Simulation summary

TASK on r²SCAN geometries predicts that P63mc 4H-SiC with 6.25% Mn occupancy of the C sublattice (3.0×10²¹ cm⁻³) (dopants neutral and periodically repeated, site with 4 Si nearest neighbours (hexagonal), cell held at the undoped r2SCAN lattice, Wyckoff site symmetry m, SOC off) (remark: not checked against measurements; another form is close in energy, and other methods may prefer it) has a calculated mean energy of the fourth-lowest majority-spin impurity band in the gap (above the valence band edge) of 1.27 eV, a calculated bottom of the fourth-lowest majority-spin impurity band in the gap (above the valence band edge) of 1.11 eV, a calculated top of the fourth-lowest majority-spin impurity band in the gap (above the valence band edge) of 1.51 eV, a filling of the fourth-lowest majority-spin impurity band in the gap of 100 %, a share on Mn of the fourth-lowest majority-spin impurity band in the gap of 80 % and a share on Mn's neighbors of the fourth-lowest majority-spin impurity band in the gap of 6.0 %.

detailed balance with unit sticking on rev-vdW-DF2 predicts that CH2NH adsorbed on Al/Cu-terminated η2-CuAl(001) (axes b < c < a) (remark: this method missed its lab check on binding energies) has a log10 of the desorption rate constant in s⁻¹ (200 °C) of -4.7, a log10 of the desorption rate constant in s⁻¹ (300 °C) of -0.8 and a log10 of the desorption rate constant in s⁻¹ (400 °C) of 2.0.

DFT (r2SCAN) gives Co on Ta's site at the top of the slip by 1/2[1-11] on (110) in Ta [Im-3m] (remark: not checked against measurements) a segregation energy (on the site nearest the fault plane, negative if bound) of 0.001 eV and a change in the fault energy per 1% of sites (estimated for a dilute random solution) of 2.5 mJ/m².

HSE06//r²SCAN+rVV10 predicts that the reaction O(surface) + 2 HCl(g) → 2 Cl(surface) + H2O(g) on SiO2(0001) (α-quartz, initially bare, Si-O-Si terminated) after O → 2 Cl substitution at 4.9 sites/nm² (1.44 nm² surface cell) (remark: not checked against measurements; a rebuilt layer, which a real surface needn't reach) has a mean reaction energy (from zero up to this coverage) of -0.12 eV and a mean reaction energy (from 3.5 per nm² up to this coverage) of 0.31 eV.

r²SCAN molecular dynamics predicts that the recoil ejection of AlF from the surface of AlN(10-10) with F on all top-layer Al sites and H on all top-layer N sites, one atom per site (T = 0 K, supercell area 0.93 nm², one trajectory following a 14.74 eV outward normal recoil of the whole AlF species, with its Al atom 1.56 Å deeper than the topmost atom and 3 Al–N bonds to the surface) has a greatest force pulling the AlF back of 6.26 eV/Å, a rise of the AlF at the greatest force of 1.04 Å, an angle of its flight from the normal (as the AlF comes clear) of 50 degrees, a kinetic energy of its lateral motion (as the AlF comes clear) of 0.93 eV, a kinetic energy of its rotation and vibration (as the AlF comes clear) of 0.01 eV and a kinetic energy of the slab (as the AlF comes clear) of 2.65 eV.

r²SCAN+rVV10 gives a Cl atom (bonded to Al of the surface) of reacted SiMe3Cl (split into C3H9Si (on O) and Cl (on Al)) on bare α-Al2O3(1-102) (coverage 0.82 per nm²) (remark: other products may be lower) a bond length Cl-Al (to the surface) of 2.20 Å and a height above the adsorbate-free surface's top heavy atom of 2.0 Å.

HISS + transition-state theory with r²SCAN prefactors predicts that oxygen vacancy in amorphous mixed In–Zn oxide, metal ratio In:Zn = 5:1 (S3 (174-atom structural model)) (remark: a learned potential made the glass; not checked against measurements; corrected for the glass's own relaxation) has a log10 of the diffusivity's Arrhenius prefactor in cm²/s (charge +2, 100 to 400 °C) of -0.5.

DFT (LDA) predicts that polar orthorhombic (Pca21) Hf0.5Zr0.5O2 with N on 3.12% of the anion sites and compensating vacancies on 1.56% of the O sites ((111) film at +2% biaxial strain, one quasi-random Hf16Zr16O61N2 cell, uniform polarization reversal with oxygen crossing the cation planes, through Pbcm) (remark: not checked against measurements) has a switching barrier of 178.4 meV per formula unit, an energy of the reversed state relative to the start, with the dopants left in place of 10.7 meV per formula unit and a spontaneous polarization (half the charge switched along c) of 69.8 μC/cm².

rev-vdW-DF2 gives the elementary step CFO* + * → CO* + F* on Pt(111) (remark: this method missed its lab check) an activation barrier from the adsorbed reactant of 0.28 eV.

r²SCAN+rVV10//rev-vdW-DF2 gives atomic H adsorbed on Al/Sc-terminated Al3Sc(111) precovered with 2.5 acac per nm² (2.03 nm² cell, acac: acetylacetonate) (remark: the same calculation in rev-vdW-DF2 missed its lab check on clean surfaces; the clean surface's cell may differ in width) a change in adsorption energy from the clean surface (positive if weaker) of 0.14 eV.

HSE06 ΔSCF on r²SCAN+rVV10 geometries predicts that an Al atom (in C6H18AlN3; bonded to 3 N, and to Cl of the surface) of reacted Al(NMe2)3 (turned into C6H18AlClN3 (with Cl from the slab, on Si)) on Si(100)-(2×1):Cl with Cl–Si–Si–Cl dimers (adsorbed at an areal density of 0.85/nm²) (remark: not checked against measurements; other products may be lower) has a core-level Al 2p3/2 binding-energy shift (relative to Al bonded to 3 N in gaseous Al(NMe2)3) of -0.58 eV.

rev-vdW-DF2 predicts that the band of the antisymmetric deformation of CH3 bonded to N (3 modes per cell) at the reacting site after the step SiMe3(NMe2) → SiMe3* + NMe2* on InP(110) (bare) (cell area 1.5 nm²) (remark: not checked against measurements; the product may have lower forms) has an infrared intensity (per cell, field normal to the surface) of 3.3 km/mol.

r²SCAN on HSE06 geometries gives the Sb(Sn)–Al(Sn) center in rutile tin dioxide [P42/mnm] (charge +1, spin 1/2, about C1 symmetry, nucleus: Al with 6 O at 1.85 to 2.12 Å, part of the defect, 2.12 Å from the atom with the most spin) (remark: the isotropic part lacks core polarization) an isotropic ²⁷Al hyperfine coupling a of -13.2 MHz and an axial ²⁷Al hyperfine coupling b (A∥ = a + 2b) of 0.59 MHz.

BEEF-vdW on rescaled rev-vdW-DF2 geometries predicts that inward nitrogen diffusion at TiSi2(111) (C54 phase, Si-terminated) (axes a < b < c, the most weakly bound atom of an adsorbed layer of 4.4 N atoms/nm² (3 per cell), with the others left on the surface, from its most stable site up to 2.15 Å deep to that 2.15 to 4.3 Å deep) (remark: not checked against measurements; the clean surface is partly reconstructed; a lower route may have been missed; not the effective barrier, as the route passes a lower minimum that would trap the atom) has an energy of the saddle point relative to the starting site (without zero-point energy) of 1.44 eV.

r²SCAN ΔSCF on r²SCAN+rVV10 geometries predicts that a surface Hf atom (bonded to 6 O, and to O of the adsorbate; 1.5 Å below the adsorbate-free surface's top heavy atom; one of 2 alike) beside intact adsorbed Ti(OiPr)4 on hydroxylated (-111) face of monoclinic-phase HfO2 bearing 2.3 terminal and 2.3 bridging OH groups per square nanometer (adsorbed at an areal density of 0.57/nm²) (remark: its lab check passed, but had no case like this; less sure for a transition metal in a compound) has a core-level Hf 4f7/2 binding-energy shift (relative to the substrate's own line) of -0.03 eV, an initial-state part of the Hf 4f7/2 shift (relative to the substrate's own line) of -0.09 eV and a final-state (screening) part of the Hf 4f7/2 shift (relative to the substrate's own line) of 0.06 eV.

LAK on r²SCAN geometries predicts that an In atom (neighbours O at 2.08, 2.11, 2.14, 2.17 and 2.21 Å; nearest metal Zn at 3.00 Å; 2.44 Å from the defect) at an O vacancy (charge +2; the missing O was bonded to 3 In and 1 Zn; nearest metals Zn at 2.2 Å, In at 2.4 Å, In at 2.5 Å, In at 2.6 Å and In at 3.0 Å) in amorphous indium gallium zinc oxide with an atomic ratio of In:Ga:Zn = 5:1:3 (remark: such values missed their lab check, which had only other elements; a learned potential made the glass) has a quadrupole coupling C_Q of ¹¹⁵In of 199 MHz and a field-gradient asymmetry η of 0.47.